DFT results

formula & symmetry & theory & volume [Å³ per atom] \\
\hline
ZrAgZnSn intermetallic & #47 & DFT-r2SCAN & 19.1 \\
RbTl$_2$V$_3$F$_{12}$ (rubidium thallium vanadium fluoride) & #166 & r²SCAN+U & 16.2 \\